Simulation summary

At the PET-OMAD-S+D3(BJ) (machine-learned potential) level, SrB2S4 in Cccm (remark: without LO-TO splitting) shows a highest optical phonon frequency at Γ of 806 cm^-1.
According to HSE06, Mg2CdZnO4 in R-3m (+1% uniaxial strain along [0001]) has a calculated energy band gap of 3.36 eV.
According to HSE06, Ba2SrSnO in P4/mmm (remark: without LO-TO splitting) has a highest optical phonon frequency at Γ of 203 cm^-1.
At the PBEsol level, ZnPtTi4 in No. 123 shows a c33 of 161.9 GPa, a c44 of 104.5 GPa, an orientationally averaged unscreened plasma frequency of 3.887 eV, an in-plane Drude plasma frequency of 4.321 eV, a Drude plasma energy ħω_p along the c axis of 2.824 eV and a direction-averaged resistivity scaling figure of merit (ρ0λ) of 11.74 10⁻¹⁶ Ω m².
According to PBEsol, ZnMg3Se4 in No. 121 has a lowest zone-center optical phonon frequency (negative if imaginary) of 72.09 cm^-1, a ⟨ε∞⟩ of 5.298, a mean long-wavelength refractive index of 2.302 and a birefringence Δn (ne − no) of 0.001.
At the optB86b-vdW level, NiTiBaAs2 in No. 119 shows a mean atomic volume of 21.4 Å3/atom.
According to HSE06, GaIn3Sb4 in No. 25 has a calculated direct band gap of 0.286 eV.
According to HSE06, CaCs2H2F2 in No. 139 (at 2 GPa) has a lowest zone-center optical phonon frequency (negative if imaginary) of 54.27 cm^-1.
At the r2SCAN-L level, HfMg2O4 in No. 55 shows a mean atomic volume of 11.2 Å3/atom.
According to PBEsol, GaTi4Ge in No. 187 (on the lattice of Ti4GaSn) has a near-Fermi-level density of states (DOS, window half-width ≈ 0.2 eV) of 1.050 states/eV per atom.
According to HISS, AgAuAlAsS4 in P1 (remark: doubtful: it relaxed to a cell whose proportions differ from the given one's by over 8%) has a mean atomic volume of 23.0 Å3/atom.
At the MACE-MPA-0 (machine-learned potential) level, Au2Nb in No. 139 shows a lowest zone-center optical phonon frequency (negative if imaginary) of 73.92 cm^-1.
According to r2SCAN, Y2Zr2Ir4AlGa in C222 has a mass density of 10.27 g/cm3, an average nearest-neighbor distance of 2.714 angstrom, a lattice constant a of 5.796 angstrom, a unit-cell edge length b of 11.79 angstrom, a unit-cell parameter c of 5.799 angstrom and a mean interatomic distance between aluminum and its 8 nearest neighbouring atoms of 2.756 angstrom.
According to rVV10, Hf3Te2SH3Br3 in No. 8 has a VRH shear modulus G of 21.31 GPa, a modulus of elasticity (Hill average) of 53.99 GPa, a highest Γ-point phonon frequency of the simulation cell of 1138 cm^-1, a ΔH_mix relative to HfSHBr (R3m) and HfTeHBr (R3m) of 1.039 meV per atom and an isotropic Poisson ratio (VRH) of 0.267.
At the PET-MAD-S 1.6 (machine-learned potential) level, Al3GaHf2 in No. 166 shows a mean atomic volume of 16.8 Å3/atom.
According to PBE0, SrCs2Cl4 in No. 139 has a calculated direct band gap of 6.931 eV.
At the r2SCAN level, Hf2TiMnAl3 in P6mm (remark: doubtful) shows a mass density of 7.423 g/cm3, an average nearest-neighbor distance of 2.669 angstrom, a lattice constant a of 5.220 angstrom, a unit-cell parameter c of 5.125 angstrom, a mean nearest-neighbour distance of Ti of 2.464 angstrom and a mean nearest-neighbour distance of Mn of 2.464 angstrom.
According to HSE06, Ag2AlYSr2Se6 in No. 8 has a calculated energy band gap of 1.42 eV.
According to HSE06, ZnMg4Se5 in No. 160 (on the lattice of Mg4ZnS5) has a calculated direct band gap of 3.623 eV.
According to LDA, TiSiC2 in No. 160 has a lowest zone-center optical phonon frequency (negative if imaginary) of 68.30 cm^-1.
At the r2SCAN level, In4NSbPAs in No. 8 (+1.5% uniaxial strain along [010], other dimensions held) (remark: without LO-TO splitting) shows a highest optical phonon frequency at Γ of 491 cm^-1.
According to LDA, GaInNAs in No. 160 (-2% biaxial strain in the (0001) plane) has a ⟨σ∥⟩ (tension positive) of -3.276 GPa.
At the PBEsol level, Ta6C5 in C2/m (-1% biaxial strain in the (001) plane) shows a lowest zone-center optical phonon frequency (negative if imaginary) of 128.3 cm^-1.
At the PBEsol level, PdCu2 in C2/m (+2.4% uniaxial strain along [100]) (remark: without LO-TO splitting) shows a highest optical phonon frequency at Γ of 245 cm^-1.
According to WC, TaVWRu in P4mm (-3% uniaxial strain along [110]) has a near-Fermi-level density of states (DOS, window half-width ≈ 0.2 eV) of 0.521 states/eV per atom and a ⟨vF⟩ of 3.324 10⁵ m/s.
According to HSE12s, CuPtMg2 in No. 139 (on the lattice of Mg2PtPd) has a calculated energy band gap of 0.00 eV.
According to HSE06, Au3RbS2 in No. 164 (on the lattice of CsAu3S2) has an average nearest-neighbor distance of 2.590 angstrom and a mean Rb-site bond distance (CN = 18) of 4.138 angstrom.
According to optPBE-vdW, Cu2B2STeSe2 in No. 5 has a B0 of 83 GPa.
At the r2SCAN level, IrZrGe in No. 187 shows a resistivity–mean free path product in the basal plane of 16.07 10⁻¹⁶ Ω m² and a ρλ along the c-axis of 6.328 10⁻¹⁶ Ω m².
According to HSE06, BaKSb in No. 129 has a ΔHf of -0.82 eV/atom.
According to PBEsol+D3(BJ), Ca6Sn2O in Fm-3m (remark: doubtful: it includes the strain energy of another functional's geometry) has a ΔHf of -1.22 eV/atom.
At the PBEsol level, bixbyite diindium trioxide in No. 206 (remark: doubtful) shows a ⟨ε∞⟩ of 4.912 and a mean long-wavelength refractive index of 2.216. When In2O3 (Ia-3) is measured, the electronic permittivity is 4.5 and the refractive index is 2.08 (cubic, Tl2O3 type, at 589.3 nm).